formula	system	theory	remark	standard Gibbs free energy change at 25 °C [kJ/mol]
the aqueous conversion of [Ba(C2H6O7P2)(H2O)7] (tricapped trigonal prismatic, singlet, ligand bound by 2 phosphoryl O, protonated at alcohol O and phosphoryl O ×2) to [Ba(C2H6O7P2)(H2O)5] (dodecahedral, singlet, ligand bound by 1 alcohol OH and 2 phosphoryl O, protonated at coordinated alcohol O and phosphoryl O ×2)	balanced by liquid water; ligand, in any protonation state: 1-hydroxyethane-1,1-diphosphonate	r2SCAN-D4/SMD//B3LYP-D4 with no outer waters	not checked against measurements	-9.9